First-principles data

PBE run on BiSbFe2O6 (R3), Sn(Fe) (6-fold site), sublattice concentration 1/8 finished: unit cell dimension a = 5.669 angstrom, unit-cell edge length c = 14.27 angstrom, ⟨d⟩ from the doped site to its 6 NNs = 2.103 angstrom, change in cell volume per atom = 3.181 %
PBE run on TaW (Cmmm) finished: unit cell dimension a = 3.239 angstrom, b = 4.613 angstrom, unit-cell edge length c = 4.557 angstrom, crystal density = 17.79 g/cc, average nearest-neighbor distance ⟨dNN⟩ = 2.795 angstrom, shortest interatomic distance = 2.795 angstrom
r²SCAN run on ZrTa5C6 (P-3m1), Sc(Ta) (site 3 of 3), 6.67% Sc doping finished: unit cell dimension a = 3.188 angstrom, unit-cell edge length c = 15.63 angstrom, ⟨d⟩ from the doped site to its 6 NNs = 2.277 angstrom, change in cell volume per atom = 0.372 %
PBEsol run on TaNbC2 (Pmma) finished: unit cell dimension a = 5.307 angstrom, b = 3.088 angstrom, unit-cell edge length c = 5.347 angstrom
PBEsol run on Cs3BrI2 (Cmmm) finished: unit cell dimension a = 6.296 angstrom, b = 18.72 angstrom, unit-cell edge length c = 4.431 angstrom, crystal density = 4.657 g/cc, average nearest-neighbor distance ⟨dNN⟩ = 3.779 angstrom, shortest interatomic distance = 3.723 angstrom
PBE run on MgCu2 (Fd-3m), Ni(Cu), sublattice concentration 1/16 finished: unit cell dimension a = 7.036 angstrom, ⟨d⟩ from the doped site to its 6 NNs = 2.479 angstrom, change in cell volume per atom = -0.587 %
PBEsol run on NaLiTaNbO6 (R3), Mg(Li), sublattice concentration 1/4 finished: unit cell dimension a = 5.340 angstrom, unit-cell edge length c = 13.77 angstrom, ⟨d⟩ from the doped site to its 6 NNs = 2.159 angstrom, change in cell volume per atom = -0.117 %
rev-vdW-DF2 run on W3MoS4Te4 (P3m1), Bi(Te) (site 4 of 4), 25% Bi doping finished: unit cell dimension a = 3.328 angstrom, unit-cell edge length c = 26.81 angstrom, ⟨d⟩ from the doped site to its 3 NNs = 2.968 angstrom, change in cell volume per atom = 0.252 %